{"formula": "V2CuNi5", "sg": "Cmmm", "xc": "r2SCAN", "remark": "doubtful: the cell and its end members may not have kept one structure", "energy of mixing from VNi3 and VCu3 in the I4/mmm structure [meV/atom]": -6.809}